DFT results

| compound | symmetry | system | method | remark | result |
|---|---|---|---|---|---|
| intermetallic PdAu₂In | I-4m2 | substitutional Mg impurity at the In site (MgIn), on 1 of 8 sublattice sites | DFT-HSE06 | - | substitution energy -0.78 eV |
| Mo3VSe7Te | Cm | I substituting for Se (site 3 of 5), 1 in 28 | HSE06+D3(BJ) | - | electronic DOS in a window of about ±0.4 eV centered on the Fermi energy 0.265 states/eV per atom |
| intermetallic InBi | P6₃mc | (11-20) surface, t_film = 7.1 Å | DFT-r2SCAN | - | ionization potential 4.68 eV |
| intermetallic TaNb₈ | I4/mmm | (100) surface, t_film = 14.7 Å | DFT (LDA) | - | work function 3.36 eV |
| TaWS₂Te₂ | P-6m2 | - | HSE06+D3(BJ) | - | B_0 63 GPa |
| PtSi2 | Pnnm | Al substituting for Si, 1 in 16 | DFT-r2SCAN | - | substitution energy -0.01 eV |
| MgAg3Ga3 | R-3 | neutral Ag vacancy, 28-atom cell | DFT-PBEsol | - | electronic DOS in a window of about ±0.4 eV centered on the Fermi energy 0.269 states/eV per atom |
| ZrBr2I2 | P-1 | neutral Br vacancy, 30-atom cell | r2SCAN+rVV10 | - | cell spin magnetic moment 1 μ_B; maximum atom-resolved spin moment 0.328 μ_B |
| MgLa2HfO6 | R-3 | (11-20) surface, 5.7 Å film | SevenNet-l3i5 (machine-learned potential) | - | surface energy σ 0.89 J/m2 |
| zirconium tantalum cobalt silicide ZrTaCoSi₂ | I-4m2 | - | DFT-PBEsol | - | a 3.767 Å; cell length c 10.94 Å |
| In₄N₂PAs | P3m1 | neutral In vacancy (VIn) (next to 4 N), 32-atom host supercell, chemical potentials taken from the elemental phases | DFT-HSE06 | doubtful: it includes the strain energy of another functional's geometry | energy of formation 5.07 eV |
| intermetallic Rh₇Ni₂ | P-31m | (0001) surface, t_film = 12.8 Å | r2SCAN+rVV10 | - | work function 5.14 eV |
| HgZn₄SeTe₄ | Cm | (010) surface, t_film = 8.6 Å | DFT-HSE06 | - | theoretical energy gap 2.33 eV |
| Mg3Zn2Sn | P4/mmm | (110) surface, 11.7 Å film | DFT (LDA) | - | electronic DOS in a window of about ±0.2 eV centered on the Fermi energy 0.385 states/eV per atom |
| barium manganese oxide Ba₂MnO₄ | I4/mmm | (100) surface, t_film = 9.8 Å | r2SCAN+rVV10 | not the ground state | work function 3.56 eV |
| intermetallic Sr₂Pd | I4/mcm | (101) surface, t_film = 7.6 Å | HSE12s | - | theoretical energy gap 0.00 eV |